*BHN(C(CH3)(NCH3))(CH3) → *Me-amd + *BH over Ru(10-15), Me-amd: N,N'-dimethylacetamidinate by RPBE//rev-vdW-DF2 (remark: not checked against measurements; a bond is so stretched that an adsorbate may be little more than its pieces) => reaction energy at infinite separation of the adsorbed species -0.12 eV